| crystal | symmetry | functional | remark | result |
|---|---|---|---|---|
| Ti5Pd4Pt | P4/mmm | r²SCAN | - | average Bader volume of Ti 10.6 Å³; average Bader volume of Pd 20.0 Å³; average Bader volume of Pt 21.1 Å³ |
| Na4MgH6 | Cc | r²SCAN | - | density-of-states mass of conduction electrons 3.7 m₀; NC (300 K) 1.8e+20 cm⁻³; ΔE to next CB 0.30 eV; effective mass of holes 5.8 m₀; hole DOS effective mass 11 m₀; effective density of states in the valence band at room temperature 9.1e+20 cm⁻³ |
| SrIr2SiAs | I4mm | r²SCAN | - | second-order elastic constant C11 257 GPa; second-order elastic constant C12 96.0 GPa; second-order elastic constant C13 55.1 GPa; second-order elastic constant C33 79.7 GPa; second-order elastic constant C44 73.3 GPa; second-order elastic constant C66 115 GPa |
| SrMgAl2Ge2 | P-3m1 | r²SCAN | - | incompressibility 50 GPa |
| In2TiO5 | Cmcm | r²SCAN | - | electron effective mass 1.00 m₀ |
| Na4NiI6F | Cm | r²SCAN+U+rVV10 | - | density-of-states mass of conduction electrons 8.2 m₀; NC (300 K) 5.9e+20 cm⁻³; CB1–CB2 separation within the CBM spin channel 0.11 eV; effective mass of holes 8.3 m₀; hole DOS effective mass 6.5 m₀; effective density of states in the valence band at room temperature 4.2e+20 cm⁻³ |
| LiGaS2 | Pna21 | r²SCAN | - | effective hole mass parallel to a 0.63 m₀; m*h,b 1.9 m₀; effective mass of holes in the c direction 2.2 m₀ |
| SrCaY2Se4 | P2/m | r²SCAN+rVV10 | - | mean Bader effective charge QB of Sr 1.40 e; mean Bader effective charge QB of Ca 1.43 e; mean Bader effective charge QB of Y 1.76 e; mean Bader effective charge QB of Se -1.59 e |
| C16H15FO4 | P-1 | r²SCAN | - | Eg (r2SCAN, no SOC) 2.58 eV |
| CaInGaBi | Pmmm | r²SCAN+rVV10 | metallic, and in good metals electrons carry most of the heat | Pugh's ductility index (B/G) 2.48; compressional wave velocity 3.09 km/s; shear sound velocity 1.58 km/s; mean sound speed 1.77 km/s; Debye temp. 179 K; minimum lattice thermal conductivity 0.40 W/m-K |
| SrPd2Al3 | P6/mmm | r²SCAN | - | bare Drude plasma energy 4.37 eV; minimum unscreened plasma energy over polarizations 3.84 eV; lowest plasmon energy ħω_pl 13.70 eV; −ε′/ε″ (633 nm) 0.82; solar energy absorption of an opaque layer 32 %; visible light transmission (VLT) through a 10 nm film 38 % |
| Na2YCl5 | Cmcm | r²SCAN+rVV10 shifted to the HSE06 gap | - | lowest photon energy with direct absorption coefficient α_dir ≥ 1 μm⁻¹ 6.35 eV; calculated absorption onset relative to the band gap 0.40 eV; lowest photon energy with direct absorption coefficient α_dir ≥ 10 μm⁻¹ 6.58 eV; direct optical absorption coefficient α at λ = 589 nm 0.00 per μm; ideal solar cell efficiency for a 0.5 μm thick absorber with direct absorption only 0.0 % |